First-principles data

ordered Hf0.5Zr0.5Br4 (space group P2, monoclinic), neutral vacant Br site (site 2 of 4), 30-atom supercell, elemental reference states
functional: DFT-r2SCAN
remark: doubtful: it includes the strain energy of another functional's geometry
E_form: 2.87 eV

Pt7PdGeSi7 (space group Pm)
functional: rev-vdW-DF2
density of states within about 0.4 eV of the Fermi energy: 0.268 states/eV per atom

PtPBr (space group P3m1, trigonal), 2D sheet, 1 layer thick
functional: DFT (LDA)
calculated band gap: 1.39 eV

TiNbCo4 (space group F-43m, cubic), neutral vacant Ti site, 24-atom supercell, elemental reference states
functional: DFT-PBE
E_form: 2.66 eV

BiSbSe2Te (space group R3m, rhombohedral), 2D sheet, layer count 2
functional: PBE+D3(BJ)
average nearest-neighbor distance: 2.899 Å
thickness d from the bottommost to the topmost atom: 16.86 Å
mean interlayer spacing ⟨d⟩: 9.641 Å

RbTiPBr2 (space group P-6m2, hexagonal), (11-20) face, 8.4 Å thick
functional: DFT-PBE
ionization energy: 4.15 eV

ordered Lu3Ta0.5Nb0.5O7 (space group C2/m, monoclinic)
functional: mBJ
calculated band gap: 3.85 eV

NaSn2 (space group C2/m, monoclinic), neutral vacant Sn site (site 5 of 5), sodium-rich, 24 atoms/cell
functional: PET-MAD-S 1.6 (machine-learned potential)
E_form: 0.95 eV

Au5Cd8 (space group I-43m), neutral Au interstitial, 26-atom cell, Cd-rich
functional: PBE+D3(BJ)
remark: doubtful: it includes the strain energy of another functional's geometry
E_form: 0.43 eV

alpha-cristobalite SiO2, (100) face, 5.0 Å thick
functional: DFT-HSE06
ionization energy: 9.84 eV
observed: SiO2 (amorphous): ionisation energy 9.4 eV

In2GaAs3 (space group I-4m2), (100) surface, 8.4 Å film
functional: DFT-PBEsol
average nearest-neighbor distance: 2.542 Å
slab thickness between the outermost nuclei: 6.926 Å
minimum interatomic distance: 2.446 Å

ordered Hf0.5Zr0.5GeO4 (space group I-4m2, tetragonal)
functional: HSE06@PBE
calculated band gap: 6.21 eV

La2PtAuAl6 (space group Cm)
functional: MACE-MPA-0 (machine-learned potential)
B0: 87 GPa

In3AsSb2 (space group Imm2, orthorhombic)
functional: DFT-r2SCAN
cell volume per atom: 32.9 Å3/atom

W2PtAl5 (space group P4/mmm, tetragonal)
functional: optB88-vdW
remark: doubtful: the average over energy may be far from the value at the Fermi level itself, and can even change the other way
density of states within about 0.4 eV of the Fermi energy: 0.497 states/eV per atom

Janus SnSSe, 2D sheet, 1 layer thick
functional: DFT (LDA)
energy of cleavage: 0.20 J m⁻²